DFT results

With r2SCAN, we obtain for GaNb2C [R3m] a superconducting transition temperature for μ* = 0.10 of 1.2 K and a superconducting transition temperature for μ* = 0.16 of 0.21 K.
Calculations on γ-CuTi [P4/nmm] with r2SCAN yield a superconducting transition temperature for μ* = 0.10 of 0.12 K and a superconducting transition temperature for μ* = 0.16 of 0.00 K.
Calculations on NiB [Cmcm] with r2SCAN yield a superconducting transition temperature for μ* = 0.10 of 0.00 K and a superconducting transition temperature for μ* = 0.16 of 0.00 K.
Calculations on ScSi3 [Cmcm] with r2SCAN yield a superconducting transition temperature for μ* = 0.10 of 2.6 K and a superconducting transition temperature for μ* = 0.16 of 0.67 K.